Calculated properties

When CuSiO3 (Pmma) is calculated with HSE03 (remark: not the ground state), the calculated energy of the lowest unoccupied state relative to the highest occupied state is 3.471 eV and the maximum spin magnetic moment on a single atom is 0.749 μB.
We ran DFT-PBEsol on the (001) facet of Ba4AgGe (C2/c, No. 15) (12.3-Å-thick slab) and found that its workfunction is 2.32 eV.
When the (010) facet of MgBeCd2Te4 (Cm, No. 8) (11.0-Å-thick slab) is calculated with DFT-HSE06, the CBM depth below vacuum is 3.25 eV.
We ran DFT-r2SCAN on La3SiC2O9F3 (Amm2) and found that its volume is 13.0 Å3/atom.
When Mg3YCu3 (P63/m) is calculated with DFT-r2SCAN, the volume is 18.5 Å3/atom.
When Se substituting for I in AgFeI4 (I-4) (25% Se) is calculated with r2SCANh (remark: not the ground state; doubtful), the calculated widest band gap in the vicinity of the Fermi level is 0.313 eV and the calculated energy of the lowest unoccupied state relative to the highest occupied state is 0.000 eV.
When the (11-20) facet of Ca4La (R-3m, No. 166) (3.8-Å-thick slab) is calculated with vdW-DF-C09, the workfunction is 1.60 eV.
When the (10-11) facet of ScPt3Ga3 (R-3, No. 148) (11.0-Å-thick slab) is calculated with DFT-PBEsol, the workfunction is 4.50 eV.
We ran r2SCAN+D3(BJ) on Pb_Ta in tantalum disulfide (R-3m, No. 166) (site fraction 1/8) and found that its substitution energy is 4.06 eV.
When the (100) facet of β-NaFeO2-type lithium thioindate (13.8-Å-thick slab) is calculated with DFT-PBEsol, the E_surf is 0.54 J/m^2.
When Ta substituting for Ti in HfTi2Pt4Sb4 (I-42m) (1 in 8) is calculated with r2SCAN+D3(BJ)-ATM (remark: doubtful), the calculated widest band gap in the vicinity of the Fermi level is 1.064 eV.
We ran r2SCAN+rVV10 on Ca3Ag2AuPSb2 (Amm2) (remark: doubtful: it includes the strain energy of another functional's geometry) and found that its ΔEf is -0.79 eV/atom.